Simulation summary

Compound; Symmetry; Functional; Formation energy per atom [eV/atom]
Ga₂AuTi; P4/mmm; DFT-PBEsol; -0.5